ScTi₂Fe₃ [P4/mmm]
functional: MS-B86bl
remark: doubtful: it includes the strain energy of another functional's geometry
E_form: -0.3 eV atom⁻¹

ordered CaGe₂Se₁.₅S₁.₅ [P2/m]
functional: DFT-LDA
E_form: -0.9 eV atom⁻¹